When Am2GeMoO8 in I-4 is calculated with r²SCAN, the EFG V_zz (Ge) is 2.32 ×10²¹ V/m², the EFG asymmetry (Ge) is 0.00, the magnitude of e²qQ/h at the Ge site is 11.0 MHz, the maximum germanium nuclear quadrupole resonance (NQR) frequency is 1.83 MHz, the EFG V_zz (Mo) is 9.86 ×10²¹ V/m² and the EFG asymmetry (Mo) is 0.00.